Calculated properties

Within r²SCAN+D4, 2H-tungsten disulfide (space group P6₃/mmc) is found to have a shear modulus of 41 GPa and an E-modulus of 100 GPa. In experiments on WS2 (P63/mmc), the Young's modulus is 302.4 GPa (monolayer).